First-principles data

As2Ga3P, film, in (010) orientation,, about 10 Å thick ({10-10} on the underlying hexagonal axes) | TASK | ionization energy: 5.09 eV
CaIrP (P213) | DFT-PBEsol | volume per atom: 19.4 Å³/atom
Ru2Si2Yb (100) (I4/mmm), 4.1 Å film | r2SCAN+rVV10 (remark: doubtful) | mean density of states in a window of roughly ±0.2 eV centred on E_F: 0.574 states/eV per atom
Co3IrRu (Imm2) | HISS | calculated band-gap energy: 0.00 eV